We ran HSE06 hybrid DFT on the (010) surface of CsKPt2O4 (Amm2) (10.2 Å film) (remark: doubtful: it includes the strain energy of another functional's geometry) and found that its surface energy σ is 0.12 J m⁻².